With a collision-limit estimate on PBE0-D3(BJ), we obtain for the gas-phase reaction InEt3 → InEt2 + Et (remark: not checked against measurements) a log10 of an upper bound on the high-pressure rate constant in s⁻¹ (200 °C) of -5.0, a log10 of an upper bound on the high-pressure rate constant in s⁻¹ (300 °C) of -0.6 and a log10 of an upper bound on the high-pressure rate constant in s⁻¹ (400 °C) of 2.4.
With optB88-vdW//rev-vdW-DF2, we obtain for the reaction Si2H6* + Br* → SiH3SiH2* + HBr* on Si-terminated hexagonal MoSi2(10-11) (remark: the same calculation in rev-vdW-DF2 missed its lab check; the surface itself rearranges) an activation barrier from the separately adsorbed reactants of 1.73 eV.
Calculations on Ni₂Ta₃Si in Fd3̄m (crystal structure from r2SCAN) with LAK yield a ballistic conductance per area (across the (001) plane) of 0.203 ×10¹⁵ S/m², a ballistic conductance per area (across the (110) plane) of 0.211 ×10¹⁵ S/m² and a ballistic conductance per area (across the (111) plane) of 0.215 ×10¹⁵ S/m².
With r²SCAN + T-matrix and Boltzmann transport, we obtain for a F-for-O substitution in monoclinic HfO₂ in P2₁/c (O site with CN = 3, q = +1, defect conc. 1E20/cm3, excl. free-carrier scattering) (remark: this method missed its lab check on dopants that give free carriers; the defect's scattering is probably a little low; the host's anharmonic force constants fit less well than usual) a mean phonon-defect scattering rate (1.5 THz) of 0.36 ns⁻¹, a mean phonon-defect scattering rate (2 THz) of 1.2 ns⁻¹, a mean phonon-defect scattering rate (3 THz) of 7.6 ns⁻¹, a mean phonon-defect scattering rate (4 THz) of 19 ns⁻¹, a mean phonon-defect scattering rate (6 THz) of 34 ns⁻¹ and a mean phonon-defect scattering rate (8 THz) of 52 ns⁻¹.
Calculations on Y in an interstitial position in c-Si (charge +1, spin 1, about C3v symmetry, nucleus: Si with 4 Si at 2.33 to 2.50 Å and 1 Y at 2.87 Å, 2.87 Å from the atom with the most spin, mean of 3 alike) with r²SCAN on HSE06 geometries (remark: the ground state is unsure; the isotropic part lacks core polarization) yield an isotropic ²⁹Si hyperfine coupling a of -5.51 MHz and an axial ²⁹Si hyperfine coupling b (A∥ = a + 2b) of -5.12 MHz.
Calculations on the aqueous Ge–S cleavage intermediate of GeH₂(OH)-SGeH₃ (cluster model for GeS₂) with OH⁻ as the attacking species (3 further explicit waters, etchant at 1 mol/L, associative path; at this point: adduct) with ωB97M-V/SMD//B3LYP-D4 yield a Ge-S Wiberg bond order (bond to the leaving group) of 0.48, an intrinsic atomic orbital charge on the central Ge of 1.01 e and an intrinsic atomic orbital charge on the leaving S of -0.71 e.
With LAK on r²SCAN geometries, we obtain for an O atom (bonded to 1 In, 1 Ga and 1 Zn; 3.86 Å from the defect) at interstitial H (charge +1; as a hydroxyl; nearest metals Ga at 2.5 Å, Ga at 2.6 Å, Zn at 2.6 Å, In at 2.7 Å and Ga at 2.9 Å) in low-density amorphous InGaZnO₄ (5.24 g/cm³) (remark: such values missed their lab check; a learned potential made the glass) a quadrupole coupling C_Q of ¹⁷O of 3.64 MHz.
With rev-vdW-DF2, we obtain for the reaction SiH3SiH2SiH2* → SiH3SiH2* + SiH2* on Si/Ti-terminated C54-TiSi2(131) (axes a < b < c) (remark: this method missed its lab check; a bond is so stretched that an adsorbate may be little more than its pieces; the barrier may be too low, as DFT didn't follow the whole path) an activation barrier from the adsorbed reactant of 0.74 eV.
With DFT-LDA, we obtain for w-AlN:Lu with Lu at 33.3% of cation sites (no applied stress, one SQS realization with cell contents Al₃₂Lu₁₆N₄₈, uniformly poled (one domain)) (remark: the same calculation in r2SCAN+rVV10 missed its lab check) a piezoelectric constant d33 of 21.1 pm/V, a piezoelectric constant d31 of -8.4 pm/V, a piezoelectric constant d15 of -3.7 pm/V and a piezoelectric constant d33,f of a clamped film (along c) of 10.79 pm/V.
With optB88-vdW//rev-vdW-DF2, we obtain for RhCl(PF₃)₂(a) → Rh(PF₃)₂(a) + Cl(a) on the Rh(111) surface with a preadsorbed chlorine density of 2.5 atoms/nm² (1.57 nm² of surface per periodic cell) (remark: the same calculation in rev-vdW-DF2 missed its lab check on clean surfaces' barriers; it may split as it lands) an activation barrier from the adsorbed reactant of 0.12 eV.
Calculations on a Zn atom (bonded to 3 O; to 4 O without the defect; 3.30 Å from the defect) at interstitial H (charge -1; as H on metal; nearest metals Ga at 1.5 Å, Ga at 1.8 Å, Ga at 3.0 Å, Ga at 3.1 Å and Ga at 3.2 Å) in Ga-Zn-O in the amorphous phase (Ga:Zn at. ratio 5:1) with r2SCAN meta-GGA (remark: not checked against measurements; a learned potential made the glass; usually not the lowest form at this charge; without the cell's charged background, about 0.2 eV higher per unit of positive charge; with the core hole its sign may differ) yield an initial-state Zn 1s binding-energy shift (relative to its element's mean in the defect-free film) of -0.08 eV and an initial-state Zn 1s binding-energy shift (relative to the same atom without the defect) of 0.06 eV.
Calculations on gaseous Zr(OiPr)4⁺ (doublet, cation of: tetraisopropoxozirconium) with ωB97X-D3(BJ) yield a zero-point energy of 10.695 eV.
With rev-vdW-DF2//r²SCAN+rVV10, we obtain for H2 adsorbed on a full inhibitor layer of trimethoxy(propyl)silane (bound by Si(nPr)(OMe)3 → SiC6H15O3* + ½ H2; 1.9 per nm²) on clean Ru(0001) surface (cell footprint 1.57 nm²) (remark: r2SCAN+rVV10 missed its lab check on layers' densities and losses; the adsorbed molecule has a nearly broken bond; the reference surface relaxed to a lower form) a molecular adsorption energy (negative if bound) of -0.23 eV.
With detailed balance with unit sticking on r²SCAN+rVV10//rev-vdW-DF2, we obtain for ZrBr4 adsorbed on Si-terminated ZrSi2(021) (axes c < a < b) (remark: the same calculation in rev-vdW-DF2 missed its lab check on binding energies) a log10 of the desorption rate constant in s⁻¹ (200 °C) of 0.0, a log10 of the desorption rate constant in s⁻¹ (300 °C) of 3.0 and a log10 of the desorption rate constant in s⁻¹ (400 °C) of 5.1.
With transition-state theory on r²SCAN-D4//PBE0-D3(BJ), we obtain for the gas-phase reaction BiH2(NHMe) → BiH + MeNH2 (remark: not checked against measurements; the products need a change of spin) a log10 of the high-pressure rate constant in s⁻¹ (200 °C) of -2.0, a log10 of the high-pressure rate constant in s⁻¹ (300 °C) of 0.7 and a log10 of the high-pressure rate constant in s⁻¹ (400 °C) of 2.6.
With r²SCAN-D4//ωB97X-D3(BJ), we obtain for the dissociative attachment process e + SnCl₂I₂ → I + SnCl₂I⁻ in the gas phase (remark: not checked against measurements) a thermochemical threshold energy at 0 K of -1.63 eV.
With r²SCAN+rVV10, we obtain for the reaction O-H* + Ru(dmpd)2 → O-Ru(dmpd)* + Hdmpd (Ru(dmpd)2 = bis(2,4-dimethylpentadienyl)ruthenium) at a full inhibitor layer of (dimethylamino)trimethylsilane (bound by SiMe3(NMe2) + H* → SiC3H9* + C2H7N; 2.8 per nm²), less one molecule per cell, on a-SiO₂ with a surface OH coverage of 4.1 per nm² (cell footprint 1.45 nm²) (remark: one patch of a glass that a learned potential made; the slab has a lower form) a reacting H-C distance at the transition state of 1.11 Å, a reacting Ru-O distance at the transition state of 3.05 Å, a reacting O-H distance at the transition state of 1.95 Å, a reacting Ru-C distance at the transition state (shortest of 5) of 2.18 Å and a reacting Ru-C distance at the transition state (longest of 5) of 2.84 Å.
Calculations on the gas-phase dissociative ionization e⁻ + Mo(iPrCp)2H → Mo(iPrCp)H⁺ + iPrCp + 2 e⁻ with r²SCAN-D4//ωB97X-D3(BJ) (remark: not checked against measurements; a ground state's spin is unsure) yield a thermochemical threshold energy at 0 K of 10.81 eV.
Calculations on the reaction Al-O + HCl → Al-Cl + H-O of one molecule with one Al-O bond in Al₂O₃ (amorphous) (local geometry of one bond selected for a low transition state: length 1.88 Å, Al–O–Al angles involving it 94° and 131°, 5 O nearest neighbours at the attacked Al, 3 Al at the leaving O) with PBE0-D3(BJ) on r²SCAN+rVV10 geometries (remark: the same calculation in r2SCAN+rVV10 missed its lab check on reaction energies; a learned potential made the glass; other bonds change too; the search is unsure in glasses with a metal; the molecule falls apart with no barrier; the attacked bond doesn't fully break) yield a reaction energy (from the free gas and the empty glass, negative if favourable) of -0.55 eV.
Calculations on gaseous Rh(iPr-amd)(CO) (name: carbonyl(N,N'-diisopropylacetamidinato)rhodium) with r²SCAN-D4//ωB97X-D3(BJ) (remark: not checked against measurements) yield a vertical ionization energy of 6.80 eV, an adiabatic ionization energy of 6.57 eV, a vertical electron affinity of 0.87 eV, an adiabatic electron affinity of 1.33 eV and an anion vertical detachment energy of 1.79 eV.
Calculations on the aqueous cleavage of the Ge-H bond of GeH(SiH3)F-H (a cluster model of SiGe) by HF (3 further explicit waters, etchant at 1 mol/L, associative path) with PBE0-D3(BJ)/SMD//B3LYP-D4 (remark: this method missed its lab check; in ωB97M-V/SMD it lies below a neighboring minimum, so is no barrier from that side) yield a Gibbs energy of the first transition state relative to the separated reactants (Ge-F forms and 2 H transfers, 25 °C) of 35.6 kJ/mol.
With r2SCAN meta-GGA, we obtain for 3C-SiC (F-43m) with Te on 1.56% of the Si sites (7.6×10²⁰ cm⁻³) (periodic array of neutral dopants, at the undoped r2SCAN lattice, no spin-orbit coupling) (remark: not checked against measurements) a Fermi level above the conduction band edge of 0.608 eV.
With HSE06 on r²SCAN+rVV10 geometries, we obtain for wurtzite ZnO doped with Sc (4.17% of cation sites), charge-compensated by cation vacancies (2.08% of cation sites) (fully relaxed, one Zn₄₅Sc₂O₄₈ SQS, uniform switching through the layered hexagonal (P6_3/mmc) structure) (remark: not checked against measurements) a switching barrier of 98.6 meV per formula unit.
With RPBE//r²SCAN+rVV10, we obtain for the reaction GeH4(g) → GeH3* + H* (dissociative adsorption) at neighbouring atoms of two dimers in one row (bare Ge and bare Ge) on clean Ge(001)-2×1 (2.56 nm² cell) (remark: r2SCAN+rVV10 missed its lab check on barriers) an activation barrier (from the adsorbed state) of 0.49 eV, a transition-state energy (relative to the separated reactants) of 0.67 eV, a reverse barrier of 1.44 eV and an overall barrier (largest rise from any state to a later one) of 0.67 eV.
Calculations on CH₃CHCH₂* dissociation to CH₂CHCH₂* + H* at the (111) surface of copper with RPBE//rev-vdW-DF2 (remark: not checked against measurements) yield a reaction energy (each species adsorbed separately) of 0.54 eV.
Calculations on the model's only Si atom bonded to three O and one H in the amorphous SiO2 in a stack of SiO₂ film on the Si(110) substrate in model 2 with PBEsol on HSE06 geometries (remark: atoms' shifts narrowly missed their lab check; one small model of the interface; the frozen core made Si's shifts 12% too large in test molecules; includes this model's interface dipole) yield an initial-state Si 2p binding-energy shift (relative to the mean line inside the Si) of 0.94 eV.
Calculations on the reaction La(NH3)* + NH3(g) → La(NH3)2* at a top La atom (originally bonded to 9 F) on LaF₃(0001) surface (simulation cell with a 1.33 nm² cross-section parallel to the surface) with RPBE//r²SCAN+rVV10 (remark: not checked against measurements; a state may be metastable) yield a reaction energy of the ligand's uptake of 0.48 eV.
Calculations on a Si vacancy in Si₂N₂O in Cmc2₁ (charge -1, spin 1/2, about C1 symmetry, nucleus: Si with 1 O at 1.63 Å and 3 N at 1.71 to 1.74 Å, 1.71 Å from the atom with the most spin, the lower in isotropic coupling's size of 2 such) with PBEsol on HSE06 geometries (remark: this charge is never the stable one) yield a net spin on the atom (in its Voronoi cell) of 0.008 electrons.
Calculations on tetrakis(dimethylamido)molybdenum adsorbed on TiN (100), bare (cell footprint 1.16 nm²) with transition-state theory on rev-vdW-DF2//r²SCAN+rVV10 (remark: not checked against measurements; crowded by its periodic images) yield a Arrhenius activation energy of molecular desorption (250 °C) of 2.40 eV, a log10 of the rate constant of molecular desorption in s⁻¹ (150 °C) of -6.3, a log10 of the rate constant of molecular desorption in s⁻¹ (250 °C) of -0.8, a log10 of the rate constant of molecular desorption in s⁻¹ (350 °C) of 2.9 and a log10 of the rate constant of molecular desorption in s⁻¹ (450 °C) of 5.6.
Calculations on In on Be's site in wurtzite BeO in P63mc (charge -1, no free-carrier scattering, averaged over directions) with HSE06 (partly with r²SCAN force constants) + T-matrix and Boltzmann transport (remark: the same calculation in r2SCAN missed its lab check on dopants that give free carriers; the defect's scattering is probably a little low; from a small supercell, whose images affect the defect strongly) yield a lattice thermal conductivity at 300 K (1e17 defects/cm³) of 381 W/(m K), a lattice thermal conductivity at 300 K (1e18 defects/cm³) of 366 W/(m K), a lattice thermal conductivity at 300 K (1e19 defects/cm³) of 285 W/(m K), a lattice thermal conductivity at 300 K (1e20 defects/cm³) of 107 W/(m K) and a lattice thermal conductivity at 300 K (1e21 defects/cm³) of 23.6 W/(m K).
With RPBE ΔSCF on r²SCAN+rVV10 geometries, we obtain for a surface W atom (bonded to 10 W, and to Cl of the adsorbate; level with the adsorbate-free surface's top heavy atom; one of 4 alike) beside reacted SiH2Cl2 (split into SiH2 (on W) and 2 × Cl (on W)) on clean W(110) surface (0.88 nm⁻² coverage) (remark: its lab check passed, but had no case like this; other products may be lower) a core-level W 4f7/2 binding energy (from the Fermi level, calibrated to one measured line) of 31.27 eV and a core-level W 4f7/2 binding-energy shift (relative to the substrate's own line) of -0.12 eV.
With transition-state theory on ωB97M(2)//PBE0-D3(BJ), we obtain for the gas-phase reaction Sn(tBu)(NMe2)3 → SnH(tBu)(NMe2)2 + MeN=CH2 (remark: not checked against measurements) a log10 of the high-pressure rate constant in s⁻¹ (200 °C) of -13.2, a log10 of the high-pressure rate constant in s⁻¹ (300 °C) of -8.5 and a log10 of the high-pressure rate constant in s⁻¹ (400 °C) of -5.2.